compound	functional	remark	mass per unit volume [g/cm^3]	tensile modulus [GPa]	average coordination number	avg. bond length [angstrom]	ΔE_f [eV atom⁻¹]
non-crystalline Ga–Ge–Sb–S (6 at.% Ga, 50 at.% Ge, 13 at.% Sb and 31 at.% S)	r2SCAN+rVV10	a learned potential made the glass	4.496	52.8	3.34	2.467	-0.0934